First-principles data

crystal	symmetry	method	excess enthalpy over a mechanical mixture of Pmm2 Zn4Se3Te and Pmm2 Zn4S3Te [meV per atom]	isotropic shear modulus μ (Hill approximation) [GPa]	isotropic Young's modulus in the Voigt–Reuss–Hill (VRH) scheme [GPa]	frequency of the highest optical mode at Γ in the computed cell [cm-1]	Poisson's ratio (Voigt–Reuss–Hill average)
monoclinic ordered ZnSe0.5S0.25Te0.25	Pm, no. 6	LDA	2.462	17.06	41.94	300.2	0.229